Simulation summary

TiVO4 in Pmc2_1, #26, Bi_V, 1 in every 4 substituted | r²SCAN | total spin magnetic moment of the cell 2 μB | largest on-site spin moment 0.710 μB
La2Ti2SiO9 in C2/m, In substituting for Ti (site 1 of 2), 1 in 4 | PBEsol (remark: doubtful) | total spin magnetic moment of the cell 1 μB
Rb2LiAsO4 in Cmc2_1, #36, F_O (site 3 of 3), 1 in every 24 substituted | TM | total spin magnetic moment of the cell 1 μB | largest on-site spin moment 0.223 μB
ordered In0.125Ga0.875P0.25As0.75 in Cmm2, #35, Va_As× (site 2 of 3), 32 atoms/cell | r²SCAN (remark: doubtful) | total spin magnetic moment of the cell 0.333 μB | largest on-site spin moment 0.040 μB
Li3TaO4 in C2/m, neutral O vacancy (next to 5 Li and 1 Ta), 48-atom cell | r²SCAN (remark: doubtful) | total spin magnetic moment of the cell 2 μB
PtNi3O6 in R3, #146, Cu_i×, 40 atoms/cell | PBEsol (remark: doubtful: the cell isn't fully relaxed) | total spin magnetic moment of the cell 1 μB | largest on-site spin moment 1.214 μB
ordered K0.5Na0.5BiTi2O6 in Amm2, #38, Ge_Bi (site 2 of 2), 1 in every 4 substituted | PBEsol | total spin magnetic moment of the cell 1 μB | largest on-site spin moment 0.202 μB
Na2Li2IrO4 in C2/m, neutral O vacancy (3-fold site), 27-atom cell | MS1 (remark: doubtful: the moment doesn't fit the electron count, so bands are partly filled on this k-mesh) | total spin magnetic moment of the cell 1.636 μB | largest on-site spin moment 0.648 μB
ZnGaAlSe3Te in P1, As substituting for Te, 1 in 5 | r²SCAN | total spin magnetic moment of the cell 1 μB | largest on-site spin moment 0.413 μB
CuBC4N4 (copper(I) tetracyanoborate) in P-43m, #215, Ga_N, 1 in every 16 substituted | LDA | total spin magnetic moment of the cell 2 μB | largest on-site spin moment 1.601 μB
Pb3SnO6 in R-3, #148, In_Pb (site 1 of 2), 8.33% In doping | rev-vdW-DF2 (remark: doubtful: the moment doesn't fit the electron count, so bands are partly filled on this k-mesh) | total spin magnetic moment of the cell 0.745 μB | largest on-site spin moment 0.024 μB
orthorhombic perovskite lanthanum vanadium trioxide, Cl_O (5-fold site), 1 in every 24 substituted | r²SCAN (remark: not the ground state) | total spin magnetic moment of the cell 17 μB | largest on-site spin moment 1.800 μB
thortveitite-type lutetium disilicate, Mn_Lu, 1 in every 6 substituted | r2SCAN+rVV10 | total spin magnetic moment of the cell 4 μB | largest on-site spin moment 3.535 μB
HfTi3O8 in Immm, F substituting for O (site 2 of 3), 1 in 32 | CAM-B3LYP | total spin magnetic moment of the cell 1 μB | largest on-site spin moment 0.376 μB
ZnTiSiO5 in Cc, #9, Bi_Si, 1 in every 4 substituted | r²SCAN | total spin magnetic moment of the cell 1 μB | largest on-site spin moment 0.212 μB
ZnMn3O7 in R-3, Cd substituting for Zn, 1 in 4 | r2SCAN+rVV10 (remark: not the ground state) | total spin magnetic moment of the cell 36 μB | largest on-site spin moment 2.647 μB